First-principles data

r2SCAN predicts that Be on Al's site in alpha-Al2O3 (R-3c) (charge -1, C3 symmetry) has a mean separation of the defect's beryllium atom from 3 neighbouring oxygen atoms of 1.626 Å and a net μ_spin of 0 Bohr magnetons.
optB88-vdW//rev-vdW-DF2 predicts that the dissociation of adsorbed H₂O to adsorbed OH and H on Ir(211) with 1.6 preadsorbed acetylacetonate ligands per nm² (1.82 nm² cell, acac: acetylacetonate) (remark: the same calculation in rev-vdW-DF2 missed its lab check on clean surfaces' barriers; the layer has a lower arrangement that the search missed; counts from the reactant's rearranged layer; the top may be too high, as its layer is in a higher form than the reactant's; the search may have missed a lower arrangement of the layer) has an ETS − E(separately adsorbed products) of 1.28 eV.
r2SCAN ΔSCF on HSE06 geometries gives an O atom (bonded to 1 Ga at 1.84 Å and 3 Zn at 2.01 to 2.13 Å; 3.0 Å from the defect's centre; 4.0 Å into the amorphous InGaZn4O7 from the interface) at an O vacancy with added 2 F (charge 0; 1.3 Å into the amorphous InGaZn4O7 from the interface) in a stack of amorphous HfO₂ on an amorphous InGaZn₄O₇ substrate (remark: atoms' shifts narrowly missed their lab check; one small model of the interface) an O 1s binding energy shift relative to the average inside the defect-free amorphous InGaZn₄O₇ of -0.10 eV.
LDA predicts that zinc blende ZnO with Co on 4.17% of the cation sites (stress-free, one quasi-random Zn46Co2O48 cell) (remark: not checked against measurements; a structure has almost no gap, so the k-mesh may be too coarse) has a total energy relative to the wurtzite structure of 10.7 meV per formula unit.
ωB97M-V//ωB97X-D3(BJ) gives gaseous P(SiMe3)Cl2 (name: dichloro(trimethylsilyl)phosphine) (remark: not checked against measurements) an ionization energy without geometry relaxation of 8.71 eV, an adiabatic ionization potential of 8.12 eV, an electron affinity E(optimized neutral) − E(optimized anion) of 1.20 eV and a first VDE of the corresponding monoanion of 3.17 eV.
PBEsol + Landauer transport predicts that Mn substituting for Al at the Σ5 (310)[001] symmetric tilt grain boundary in θ-CuAl2 (2.2 solute atoms/nm²) (remark: the same calculation in r2SCAN missed its lab check on pure metals' clean boundaries; may include another fault beside the boundary; what a magnetic solute adds depends strongly on the functional; may not be converged) has a spin-resolved specific resistance (spin up) of 1.17 fΩ m² and a specific resistance of the spin-down channel of 1.43 fΩ m².
r2SCAN on r2SCAN+rVV10 geometries gives a Si atom (in C6H14NSi; bonded to 2 H and N, and to N of the surface) of reacted SiH3(NiPr2) (split into C6H14NSi (on N and Si), H (on Si) and 2 × H (on N)) on bare (0001)-oriented β-Si₃N₄ surface (coverage = 0.67/nm2) (remark: the surface is metastable, as it has a lower form; other products may be lower) a Bader charge on Si in the ground state of 2.85 e, a Q_Bader of Si (final state, incl. core-hole charge) of 2.35 e and a screening electrons gained by the adsorbate with the core hole (Bader count, which overstates charge transfer) of 0.38.
RPBE on rescaled r2SCAN geometries predicts that Mo3Si (Pm-3n) (remark: not checked against measurements) has an area-normalised bulk conductance in the ballistic limit ([110] direction, 300 K) of 0.764 ×10¹⁵ S/m².
PBEsol gives Ti₇₂Al₁₈O₁₀ with an amorphous structure (rapidly cooled from the liquid state) (remark: a learned potential made the glass) a typical nearest-neighbour O–O separation of 2.83 Å, a typical nearest-neighbor distance dNN from O sites to Al atoms of 3.37 Å, a typical nearest-neighbor distance dNN from O sites to Ti atoms of 2.00 Å, a typical nearest-neighbour Al–Al separation of 2.74 Å, a typical nearest-neighbor distance dNN from Al sites to Ti atoms of 2.66 Å and a typical nearest-neighbour Ti–Ti separation of 2.66 Å.
PBEsol predicts that a Re adatom on Rh(110) (remark: the same calculation in r2SCAN+rVV10 missed its lab check on metal adatoms; one such structure, met by chance) has an adsorption energy relative to the gas-phase atom after incorporation into or restructuring of the surface of -8.284 eV.
r2SCAN+rVV10 predicts that the removal of one surface atom as SrF2(g) on initially bare tetragonal SrTiO3(001), TiO2-ended, after replacing 7.4 O per nm² by 2 F each (1.21 nm² cell) (remark: not checked against measurements; a rebuilt layer, which a real surface needn't reach; an upper bound; the slab may be too thin) has a removal energy at the easiest site found, with any ligands taken from the surface of 4.58 eV.
TASK on r2SCAN geometries predicts that H-doped anatase TiO₂ (I41/amd) with 3.12% of the O sites substituted (1.8×10²¹ cm⁻³) (neutral dopants in a periodic supercell, undoped r2SCAN lattice parameters, without SOC) (remark: the same calculation in HSE06 missed its lab check) has a calculated energy gap change of the dopant-free host with an equal number of excess electrons in a homogeneous neutralizing background of 0.104 eV, a conductivity effective mass of the undoped host with an equal electron concentration in jellium of 1.13 m_0 and a bare free-carrier plasmon energy of the impurity-free host with the same number of added electrons in jellium of 1.50 eV.
optB88-vdW//rev-vdW-DF2 predicts that the reaction H2* → 2 H* on Al-terminated γ-TiAl(110) precovered with 10.2 CH3 per nm² (lateral cell area: 1.37 nm²) (remark: the same calculation in rev-vdW-DF2 missed its lab check on clean surfaces' barriers; the layer has a lower arrangement that the search missed; the surface itself rearranges; counts from the reactant's rearranged layer; may include a further rebuilding of the surface) has a transition-state energy referenced to the vapour-phase reactant of 1.24 eV and a transition-state destabilisation relative to the clean surface, both energies referenced to the gas (positive = less stable) of 0.36 eV.
LAK with a full core hole on r2SCAN geometries gives an O atom (of a hydroxyl; neighbours Zn at 1.90 Å (which has 4 O), Zn at 1.95 Å (4 O), Zn at 2.03 Å (5 O); H at 1.032 Å; 1.03 Å from the defect) at interstitial H (charge +1; as a hydroxyl; nearest metals Zn at 2.3 Å, Zn at 2.4 Å, Zn at 2.5 Å, Ga at 2.6 Å and In at 2.9 Å) in melt-quenched amorphous InGaZnO₄ (quench rate 3 K/ps) (remark: such values missed their lab check; a learned potential made the glass; includes a lasting rearrangement of the glass) a chemical shift of the O K absorption edge onset vs. the same atom with the defect absent of 1.39 eV and a shift in the center of gravity of the O K-edge absorption relative to the same atom without the defect of 1.27 eV.
r2SCAN-D4//ωB97X-D3(BJ) gives the gas-phase ligand exchange Nb((CH3)3CN)(N(CH3)2)3 + Zn(C2H5)2 → Nb((CH3)3CN)(N(CH3)2)2(C2H5) + Zn(N(CH3)2)(C2H5) (remark: not checked against measurements) a ΔHr(T = 298 K) of 61.4 kJ mol⁻¹.
r2SCAN predicts that an O atom (bonded to 2 Ga and 1 Zn; 2.93 Å from the defect) at an O vacancy holding two H (charge +2; as one H on metal and a hydroxyl; the missing O was bonded to 2 Ga and 1 Zn; nearest metals Ga at 1.9 Å, Ga at 1.9 Å, Ga at 3.5 Å, Zn at 3.8 Å and Ga at 3.8 Å) in a-GaZnO (Ga:Zn = 1:1) (remark: not checked against measurements; a learned potential made the glass; includes a lasting rearrangement of the glass; without the cell's charged background, about 0.2 eV higher per unit of positive charge; with the core hole its sign may differ) has an O 1s XPS binding energy shift (initial-state approximation) referenced to the mean of all O sites in the defect-free film of 0.38 eV and an O 1s BE shift (initial state only, same atom, defective minus pristine) of 0.19 eV.
PBEsol ΔSCF on r2SCAN+rVV10 geometries predicts that a C atom (in a molecule with no bond to the surface; bonded to 3 H and C; one of 6 alike) of intact adsorbed Mo(NtBu)2(NMe2)2 on α-cristobalite SiO₂(101) surface with 2.4 OSi(CH3)3 and 2.4 OH groups per nm² (coverage = 0.61/nm2) (remark: its lab check passed, but had no case like this; one of several forms of this termination) has a C 1s BE (vs. E_vac of the adsorbate-free surface, one-point calibration to experiment) of 289.28 eV.
r2SCAN ΔSCF on r2SCAN+rVV10 geometries predicts that a surface O atom (bonded to 2 Ti, and to Si of the adsorbate; 0.3 Å above the adsorbate-free surface's top heavy atom) beside reacted SiCl4 (split into Cl3Si (on O and Ti) and Cl (on Ti)) on bare anatase-phase TiO₂ (101) substrate (coverage = 0.86/nm2) (remark: its lab check passed, but had no case like this; other products may be lower) has an O 1s BE (vs. E_vac of the adsorbate-free surface, one-point calibration to experiment) of 536.89 eV, an O 1s core-level shift with respect to the substrate line of 1.31 eV, an O 1s BE shift from the substrate line (initial-state part only) of 0.35 eV and a final-state relaxation term in BE(O 1s) − BE(substrate O 1s) of 0.96 eV.
r2SCAN gives C on O's site next to Ga on In's site in bixbyite In2O3 (Ia-3) (charge +4, C1 symmetry, further mode above the host's phonon bands: the 4th highest of 5 calculated, largest on an O with 4 In as neighbours) (remark: the defect has a further local mode, which wasn't calculated) a harmonic frequency ω of 652 1/cm.
r2SCAN+rVV10 gives one He atom in amorphous Na₂Si₂O₅ network (solute at rest in its lowest-energy site in one amorphous cell, centred 2.87 Å from the nearest atom of the solute-free host, minimum solute–host separation r(He–Na) = 2.87 Å) (remark: a learned potential made the glass) a net Bader charge of the helium atom of -0.01 e, a Δr_max of the host atoms of 0.03 Å and a glass strain energy of 0.00 eV.
HSE06 ΔSCF gives an O atom (bonded to 2 Zn at 1.92 to 2.20 Å and 2 In at 2.19 Å; 2.5 Å from the defect's centre; 3.2 Å into the amorphous In3GaZn2O8 from the interface) at an O vacancy (charge +2; 5.2 Å into the amorphous In3GaZn2O8 from the interface) in a stack of amorphous Al₂O₃ on an amorphous In₃GaZn₂O₈ substrate (remark: atoms' shifts narrowly missed their lab check; one small model of the interface; includes a wider rearrangement of the stack) an O 1s binding energy shift relative to the average inside the defect-free amorphous In₃GaZn₂O₈ of 0.51 eV.
ωB97M-V/C-PCM//B3LYP-D4 predicts that H₂O₂/HF oxidation of the Ge-H bond in the SiGe cluster model GeH₂(SiH₃)-H, in water (3 more explicit waters, c(etchant) = 1 mol/L, etchant preassembled, oxidation in one step) (remark: this method missed its lab check; probably too high, as this functional overestimates saddles with a long O-O bond) has a Gibbs free energy of activation from the separated reactants, Ge–O and H–O forming, Ge–H and O–O breaking, H transferred, T = 25 °C of 161.2 kJ mol⁻¹.
r2SCAN+rVV10 predicts that the etch step (*Ge)GeBr3 + HBr(g) → *GeH + GeBr4(g) (HBr breaking the last Ge-Ge back bond; once the site has reacted with 2 HBr) on Ge(100)-(2×1):Br with one Br per dimer atom (1.28 nm² slab model) (remark: includes the strain of a crowded layer; may include the relief of strain in an etched pit) has a dipole moment change Δμz per cell (z pointing out of the surface, after minus before the step, any volatile product removed) of 0.01 e Å.
HISS predicts that oxygen vacancy with incorporated nitrogen near the interface between amorphous HfO₂ and the amorphous In₃GaZn₂O₈ beneath it (distance from interface 1 into the amorphous In₃GaZn₂O₈: 0.5 Å) (remark: one site in one model; shallow levels aren't counted; the passivant doesn't stay bonded at the defect; includes a wider rearrangement of the stack; a more oxidized form may be more stable) has a most stable defect charge state with the Fermi energy at the amorphous In₃GaZn₂O₈ valence-band edge of 5 e.
r2SCAN on r2SCAN+rVV10 geometries predicts that a C atom (bonded to 3 H and C) of intact adsorbed acetic acid on pristine Pt(111) (coverage = 0.94/nm2) (remark: the hole is probably overscreened in this small cell; a charge-transfer final state, so the main line may lie higher) has a Q_Bader of C (final state, incl. core-hole charge) of -1.11 e and a screening electrons gained by the adsorbate with the core hole (Bader count, which overstates charge transfer) of 0.40.
rev-vdW-DF2//r2SCAN+rVV10 predicts that the removal of one surface atom as NH3(g) on HF-loaded (6.1 per nm²) GaN(10-10) with one OH bound to each top Ga and one H bound to each top N (A = 0.99 nm² per surface cell) (remark: not checked against measurements; a rebuilt layer, which a real surface needn't reach; an upper bound) has a removal energy at the easiest site found, with any ligands taken from the surface of 1.14 eV.
LAK on r2SCAN geometries gives an O atom (bonded to 3 In and 1 Ga; 3.28 Å from the defect) at an O vacancy (charge 0; the missing O was bonded to 3 In; nearest metals In at 1.7 Å, In at 2.0 Å, In at 2.2 Å, In at 3.2 Å and In at 3.3 Å) in a-InGaO (In:Ga = 2:1) (remark: such values missed their lab check; a learned potential made the glass) an oxygen-17 quadrupolar coupling C_Q of 3.31 MHz.
RPBE on rescaled r2SCAN geometries predicts that an excess fluorine atom in a-Mo₂C (one simulation cell, energetically preferred site, four Mo atoms at 2.12, 2.13, 2.17 and 2.30 Å, ZPE neglected) (remark: not checked against measurements; a site's energy may be too low, if the glass itself settled; a most stable site has a host atom moved to another place, and a lower one may have been missed; a learned potential made the glass) has an energy change per atom on dissolving from F₂ gas into the most stable site of -0.91 eV.
rev-vdW-DF2 gives a 3-layer stack of α-In2Se3-type In2S3 (fourfold side up) in AcBbA BaCcB CbAaC stacking (stacking listed bottom to top, anions in uppercase) (remark: not checked against measurements; rough, as the gap is nearly or fully closed) a van der Waals gap between the facing atomic planes of layers 1 and 2 from the bottom of 2.959 Å and a van der Waals gap between the facing atomic planes of layers 2 and 3 from the bottom of 2.959 Å.
PBEsol + Kubo-Greenwood predicts that O atoms randomly occupying interstitial sites in TiSi₂ (Cmcm) (12.1 per 100 lattice sites, begun on the site that a later DFT search found, atoms at rest, averaged over directions) (remark: not checked against measurements) has a ρ_res of 202 μΩ-cm and a residual electrical resistivity normalized by defect concentration of 17 μΩ cm per % of sites.
r2SCAN gives an In atom (bonded to 5 O; to 6 O without the defect; 2.41 Å from the defect) at an O vacancy (charge 0; the missing O was bonded to 1 In and 2 Ga; nearest metals Ga at 1.3 Å, Ga at 1.8 Å, In at 2.4 Å, Ga at 3.3 Å and Ga at 3.6 Å) in a-InGaO (In:Ga = 1:5) (remark: such values missed their lab check, which had only other elements; a learned potential made the glass) a C_Q (e²qQ/h) of ¹¹⁵In of -247 MHz and an electric-field-gradient (EFG) asymmetry η of 0.60.
r2SCAN+rVV10//rev-vdW-DF2 gives CH₃CC* → CH₂CC* + H* over the clean Al-terminated D023-ZrAl₃(110) surface (remark: not checked against measurements) a reaction energy at infinite separation of the adsorbed species of 0.08 eV.